Computed values

Formula, Theory, Remark, "ΔG_ads (harmonic approximation, 200 °C, 10 Pa) [eV]", "ΔG_ads (harmonic approximation, 300 °C, 10 Pa) [eV]", "ΔG_ads (harmonic approximation, 400 °C, 10 Pa) [eV]"
Ru(10-11) with adsorbed NO, RPBE//rev-vdW-DF2, the same calculation in rev-vdW-DF2 missed its lab check on binding energies, -0.88, -0.62, -0.36